We ran DFT-PBEsol on Ti$_2$VHfO$_8$ (Cmm2) (+1% (100) biaxial strain, out-of-plane dimension fixed) and found that its mean distance to the nearest neighbour is 1.929 Å, its shortest distance from Hf to its first shell of neighbours is 2.063 Å and its longest distance from Hf to its first shell of neighbours is 2.094 Å.
We ran DFT-PBEsol on BaSrMnWO6 (F-43m) (at 4 GPa) and found that its mean distance to the nearest neighbour is 2.114 Å.
When NiPt$_2$Fe (P4/mmm) (uniaxial strain ∥ [001]: +2%, transverse dimensions constant) is calculated with DFT-PBEsol, the mean distance to the nearest neighbour is 2.656 Å, the shortest distance from Ni to its first shell of neighbours is 2.656 Å and the longest distance from Ni to its first shell of neighbours is 2.694 Å.
We ran DFT-PBEsol on AlGa$_3$Mn$_4$ (Pmmm) (constrained to the Ti$_4$Ga$_3$Al lattice) and found that its mean distance to the nearest neighbour is 2.771 Å and its mean distance from the Mn site to its 12 nearest neighbours is 2.784 Å.
We ran DFT-PBE on a sheet of Bi2Te3 and found that its mean distance to the nearest neighbour is 3.119 Å, its height between the outermost atoms is 7.567 Å, its lattice constant a is 4.420 Å and its mean distance from the Te site to its first shell of neighbours is 3.180 Å.
We ran DFT-PBEsol on CdHgOSe (P3m1) (constrained to the HgZnOSe lattice) and found that its mean distance to the nearest neighbour is 2.233 Å and its mean distance from the Cd site to its 3 nearest neighbours is 2.158 Å.
When Ir$_4$GaLiO$_8$ (F-43m) (constrained to the LiInIr$_4$O$_8$ lattice) is calculated with DFT-PBE, the mean distance to the nearest neighbour is 2.095 Å and the mean distance from the Ga site to its 4 nearest neighbours is 2.168 Å.
When HfIn$_2$GeO$_7$ (Cm) (constrained to the In$_2$HfSiO$_7$ lattice) is calculated with DFT-PBEsol, the mean distance to the nearest neighbour is 1.874 Å and the mean distance from the Ge site to its 4 nearest neighbours is 1.755 Å.
We ran DFT (r2SCAN) on a nanosheet of MoSnS$_2$Se$_2$ and found that its mean distance to the nearest neighbour is 2.486 Å, its height between the outermost atoms is 3.107 Å, its lattice constant a is 3.566 Å, its lattice constant b is 6.556 Å and its mean distance from the Mo site to its 6 nearest neighbours is 2.514 Å.
We ran DFT (r2SCAN) on Ti$_3$N$_2$O$_3$ (Cm) (+1% (010) biaxial strain, out-of-plane dimension fixed) and found that its mean distance to the nearest neighbour is 1.947 Å, its shortest distance from N to its first shell of neighbours is 1.980 Å and its longest distance from N to its first shell of neighbours is 2.152 Å.
We ran DFT (LDA) on a nanosheet of SnTiSe$_4$ and found that its mean distance to the nearest neighbour is 2.564 Å, its height between the outermost atoms is 3.138 Å, its lattice constant a is 3.556 Å, its lattice constant b is 6.468 Å and its mean distance from the Ti site to its 6 nearest neighbours is 2.542 Å.
When Co$_2$TaCu (P4/mmm) (constrained to the TiTaCo$_2$ lattice) is calculated with DFT-PBE, the mean distance to the nearest neighbour is 2.607 Å and the mean distance from the Cu site to its 8 nearest neighbours is 2.603 Å.
We ran DFT-PBEsol on a nanosheet of Ta$_2$NiS$_4$ and found that its mean distance to the nearest neighbour is 2.411 Å, its height between the outermost atoms is 8.882 Å, its lattice constant a is 3.318 Å and its mean distance from the Ni site to its 6 nearest neighbours is 2.339 Å.
We ran DFT-PBEsol on HgPd$_2$Ti (Fm-3m) (constrained to the TiPd$_2$Zn lattice) and found that its mean distance to the nearest neighbour is 2.658 Å and its mean distance from the Hg site to its 8 nearest neighbours is 2.658 Å.
When SnZn$_3$Pt$_3$Sb (Pmm2) (+1.5% (100) biaxial strain, out-of-plane dimension fixed) is calculated with DFT-PBE, the mean distance to the nearest neighbour is 2.694 Å, the shortest distance from Sb to its first shell of neighbours is 2.714 Å and the longest distance from Sb to its first shell of neighbours is 3.122 Å.
We ran DFT (LDA) on NbNiSi (F-43m) (on the lattice of MoNiSi) and found that its mean distance to the nearest neighbour is 2.383 Å and its mean distance from the Nb site to its 4 nearest neighbours is 2.383 Å.
We ran DFT-PBEsol on CsRbGeBr3I3 (C2) (on the lattice of CsRbSnBr3I3) and found that its mean distance to the nearest neighbour is 2.849 Å and its mean distance from the Ge site to its 6 nearest neighbours is 2.631 Å.
We ran DFT-PBEsol on a nanosheet of InS (strained -0.75% along both in-plane axes) and found that its mean distance to the nearest neighbour is 2.511 Å, its height between the outermost atoms is 5.189 Å, its shortest distance from In to its first shell of neighbours is 2.511 Å and its longest distance from In to its first shell of neighbours is 2.776 Å.
When Sn$_2$Ag$_3$Ni$_3$ (P-4m2) (-3% (110) biaxial strain, out-of-plane dimension fixed) is calculated with DFT-PBE, the mean distance to the nearest neighbour is 2.657 Å, the shortest distance from Ag to its first shell of neighbours is 2.658 Å and the longest distance from Ag to its first shell of neighbours is 3.304 Å.
When InScO$_3$ (R3c) (constrained to the ScBiO$_3$ lattice) is calculated with DFT-PBE (remark: doubtful), the mean distance to the nearest neighbour is 2.198 Å.
We ran DFT-PBEsol on rutile TaO$_2$ (+1.5% [001]/[100] shear strain) and found that its mean distance to the nearest neighbour is 2.007 Å, its shortest distance from O to its first shell of neighbours is 2.007 Å and its longest distance from O to its first shell of neighbours is 2.071 Å.
We ran DFT (r2SCAN) on NbTiCN (P4/mmm) (constrained to the ZrNbCN lattice) and found that its mean distance to the nearest neighbour is 2.249 Å and its mean distance from the Ti site to its 6 nearest neighbours is 2.275 Å.
When Ge$_5$Si$_9$ (Cm) (+2.4% [001]/[010] shear strain) is calculated with DFT-PBE, the mean distance to the nearest neighbour is 2.387 Å, the shortest distance from Ge to its first shell of neighbours is 2.409 Å and the longest distance from Ge to its first shell of neighbours is 2.490 Å.
We ran DFT-PBE on Bi$_2$AlGa (P-4m2) (constrained to the GaAlSb$_2$ lattice) and found that its mean distance to the nearest neighbour is 2.694 Å and its mean distance from the Bi site to its 4 nearest neighbours is 2.695 Å.
When C40 TaSi2 (P6422) (-2.25% biaxial strain in the (11-20) plane, other dimensions held) is calculated with DFT-PBEsol, the mean distance to the nearest neighbour is 2.515 Å, the shortest distance from Si to its first shell of neighbours is 2.497 Å and the longest distance from Si to its first shell of neighbours is 3.292 Å.
We ran DFT-PBE on RuTiBa$_2$O$_6$ (P4/mmm) (constrained to the Sr$_2$TiRuO$_6$ lattice) and found that its mean distance to the nearest neighbour is 2.125 Å and its mean distance from the Ba site to its 12 nearest neighbours is 2.788 Å.
We ran DFT-PBE on PdFe$_2$Mn (Pmmm) (constrained to the MnFe$_2$Ni lattice) (remark: doubtful) and found that its mean distance to the nearest neighbour is 2.413 Å and its mean distance from the Pd site to its 12 nearest neighbours is 2.545 Å.
We ran DFT-PBE on wurtzite AlSb (+3% [11-20]/[0001] shear strain) and found that its mean distance to the nearest neighbour is 2.688 Å, its shortest distance from Al to its first shell of neighbours is 2.688 Å and its longest distance from Al to its first shell of neighbours is 2.706 Å.
We ran DFT-PBEsol on MnVZrSc (Pmmm) (+6.75% [100]/[010] shear strain) (remark: not the ground state) and found that its mean distance to the nearest neighbour is 2.683 Å, its shortest distance from Mn to its first shell of neighbours is 2.683 Å and its longest distance from Mn to its first shell of neighbours is 2.861 Å.
We ran DFT (r2SCAN) on B1 LiCl (+1% (001) biaxial strain) (remark: doubtful) and found that its mean distance to the nearest neighbour is 2.520 Å, its shortest distance from Li to its first shell of neighbours is 2.520 Å, its longest distance from Li to its first shell of neighbours is 2.566 Å and its strain normal to the (001) plane is -0.805 %.
We ran DFT-PBE on CsI (Pm-3m) (constrained to the TlI lattice) and found that its mean distance to the nearest neighbour is 3.705 Å and its mean distance from the Cs site to its 8 nearest neighbours is 3.705 Å.
When SrFCl (P4/nmm) (constrained to the BaFCl lattice) is calculated with DFT-PBE, the mean distance to the nearest neighbour is 2.850 Å and the mean distance from the Sr site to its 4 nearest neighbours is 2.607 Å.